Formula	Symmetry	Functional	net magnetization [μ_B/atom]
Cu1 Hg5 Mg3	I4mm, no. 107	r2SCAN meta-GGA	0.00
Cl6 I2 Na1 Nb1	P-1, no. 2	optB86b-vdW	0.00